We ran r2SCAN+D3(BJ) on Cd<sub>4</sub>MgSe<sub>5</sub> [R3m, No. 160] and found that its computed VBM–CBM gap is 1.2 eV.

When neutral hydrogen in an interstitial position in Cd<sub>3</sub>MgO<sub>4</sub> [P-43m, No. 215] (pure-element reservoirs, 32-atom supercell) is calculated with PBE (remark: doubtful: it includes the strain energy of another functional's geometry), the formation energy E<sub>f</sub> is 0.1 eV.

When a nanosheet of MoNbS<sub>4</sub> [Cm, No. 8] (1 layer thick) is calculated with LDA, the WF is 6.2 eV.

We ran r2SCAN on a (100) slab of AlMnY [P4/nmm, No. 129] (8.4 Å thick) and found that its N(E) within ~0.2 eV of E<sub>F</sub> is 0.788 states/eV per atom, its spin polarization P close to the Fermi level is -18.55 % and its maximum atom-resolved spin moment is 3.135 μ_B.

When a neutral indium-site vacancy in AlAsInP [Pmm2, No. 25] (32-atom host supercell) is calculated with LDA (remark: doubtful: the moment doesn't fit the electron count, so bands are partly filled on this k-mesh), the total magnetic moment per cell is 0.720 μ_B and the maximum atom-resolved spin moment is 0.076 μ_B.

When a (11-20)-cut slab of OTi (approximately 8 Å thick) is calculated with PBE, the computed VBM–CBM gap is 0.0 eV.

When a (111) slab of W (10.0 Å thick) is calculated with EAM (force field), the E<sub>surf</sub> is 3.3 J m⁻². Experiment gives W (Im-3m) a mean surface energy of 2.9 J/m².

When a (010) slab of GeN<sub>4</sub>Si<sub>2</sub> [P2<sub>1</sub>/m, No. 11] (7.4 Å thick) is calculated with PBEsol, the ionisation energy is 5.9 eV.